Calculations on the (101̄2) surface plane of barium titanium vanadium oxide BaTiV₂O₈ (P3̄m1) (outermost layer O, subsurface O, from the bulk band edges) with DFT-HSE06 yield an electron affinity (EA) of 4.64 eV.
Calculations on the (010) surface of Na2ZnS2 (Ibam) (ending in Na over S, from the bulk band edges) with DFT-r2SCAN yield an electron affinity (EA) of 1.86 eV.
Calculations on the (10-2) surface of AgZnPO4 (P21/c) (ending in O over ZnO, from the bulk band edges) with DFT-r2SCAN yield an electron affinity (EA) of 4.39 eV.
With r2SCAN+rVV10, we obtain for the (101) surface of CuAuAl2Te4 (I-4) (ending in Te over Al, from the bulk band edges) an electron affinity (EA) of 3.94 eV.
With DFT-HSE06, we obtain for the (112̄0) surface plane of indium selenide In₇Se₁₀ (R32) (outermost layer 2 Se, subsurface 2 In, from the bulk band edges) an electron affinity (EA) of 4.67 eV.
Calculations on the (011) surface plane of C₁₀H₁₈O₄Sn₂ (P1̄) (outermost layer 2 H, subsurface H (out of H₂C₂O), C (out of H₂C₂), C (out of H₂C), half a layer of H, SnH₂, half a layer of H, H, 2 H (out of H₂C), H₂C (out of H₂C₂), HC₂O (out of H₂C₂O), H and HO, from the bulk band edges) with DFT-HSE06 yield an electron affinity (EA) of 1.06 eV.
Calculations on the (-131) surface of Pb(AsF6)F (P-1) (ending in half a plane of F over half a plane of As2F10, 2 F, Pb, Pb, half a plane of F and As2F10, from the bulk band edges) with DFT-HSE06 yield an electron affinity (EA) of 4.02 eV.
Calculations on the (001) surface of CuInTe2 (I-42d) (ending in half a plane of Te over CuIn, from the bulk band edges) with r2SCAN+rVV10 yield an electron affinity (EA) of 3.98 eV.
With DFT-HSE06, we obtain for the (101) surface plane of B2 Ca1 O8 Si2 (Pnma) (outermost layer 2 O, subsurface Ca, from the bulk band edges) an electron affinity (EA) of 0.81 eV.
Calculations on the (001) surface of SrCaYBiO6 (P-1) (ending in 2 O over YBi, from the bulk band edges) with DFT-HSE06 yield an electron affinity (EA) of 2.84 eV.
With DFT-HSE06, we obtain for the (001) surface of Ba3SiO (Pnma) (ending in 2 Ba over Ba, from the bulk band edges) an electron affinity (EA) of 1.18 eV.
Calculations on the (112̄0) surface plane of Cd1 In4 P4 Se1 (R3m) (outermost layer Cd1 In4 P4 Se1, subsurface Cd1 In4 P4 Se1, from the bulk band edges) with DFT-HSE06 yield an electron affinity (EA) of 4.35 eV.